Simulation summary

compound; symmetry; case; functional; remark; result
cleavage of the Ta–O bond by H3PO4 in water for the TaO(OH)2-OTaO(OH)2 cluster model of Ta2O5; -; 4 further explicit waters, etchant at 1 mol/L, an alternative to the lowest path found, a path on which the metal first binds the new group; LC-ωPBE-D3(BJ)/SMD//B3LYP-D4; "this method missed its lab check; the vibrations don't confirm a saddle; the metal has fewer neighbors than in many solids, so may react far more easily than its film; the metal may hold too few waters; ωB97M-V's barriers on metals are below measured ones; forms with a further bridge, which can be much lower, were left out"; Gibbs free energy barrier at 25 °C (largest rise from the reactants or any preceding minimum) 62.4 kJ/mol
C; Fd-3m; Ga substitutional, charge 0, spin 1/2, about C3v symmetry; HSE06; -; "sum of C atomic spin populations 0.92 electrons; sum of Ga atomic spin populations 0.08 electrons"
the product complex of the gas-phase protolysis InCp + HI → InI + CpH; -; singlet; PBE0-D3(BJ)//ωB97X-D3(BJ); not checked against measurements; ΔH(298 K) relative to separated reactants -84.8 kJ/mol
B-doped Si3Ge (P-4m2, 1.04% of Si sites substituted, 3.8×10²⁰ cm⁻³); -; ordered alloy, periodic array of neutral dopants, site beside 4 Si, at the undoped r2SCAN lattice, site symmetry -42m, no spin-orbit coupling; TASK on r2SCAN geometries; "the same calculation in HSE06 missed its lab check; another form is close in energy, and other methods may prefer it"; computed bandgap shift upon doping, measured between the host-like band edges -0.032 eV